Computed values

Task: estimate the r2SCAN result for an O atom (bonded to 2 Ga and 1 Zn; 3.55 Å from the defect) at an O vacancy holding two H (charge +2; as one H on metal and a hydroxyl; the missing O was bonded to 2 In and 2 Zn; nearest metals Zn at 1.9 Å, In at 2.2 Å, In at 2.5 Å, Zn at 2.6 Å and Ga at 3.3 Å) in amorphous In-Ga-Zn oxide (In:Ga:Zn = 1:1:2) (remark: such values missed their lab check; a learned potential made the glass).
Answer: NQCC C_Q for ¹⁷O 4.74 MHz and quadrupole asymmetry parameter η 0.19

Task: estimate the ωB97M-V//ωB97X-D3(BJ) result for gas-phase PF3 elimination from W(PF3)4⁻ yielding W(PF3)3⁻ (remark: not checked against measurements).
Answer: dissociation energy at 0 K 2.11 eV

Task: estimate the RPBE result for the Ni-doped Σ17(410)[001] symmetric tilt grain boundary in fcc Cu (one impurity atom per 0.79 nm²) (remark: the same calculation in r2SCAN missed its lab check).
Answer: solute binding energy at the most stable site relative to a substitutional site in bulk Cu, negative if bound 0.00 eV

Task: estimate the HSE06 ΔSCF on r²SCAN+rVV10 geometries result for a Sn atom (bonded to 4 N) of intact adsorbed Sn(NMe2)4 on Si(100)-(2×1), with one F on each dimer atom (coverage 0.85 per nm²) (remark: not checked against measurements; at best metastable, as a reacted form is lower; less sure, as electrons probably drifted into a level that the hole pulls down).
Answer: Sn 3d5/2 XPS shift relative to Sn bonded to 4 N in tetrakis(dimethylamido)tin vapor 1.41 eV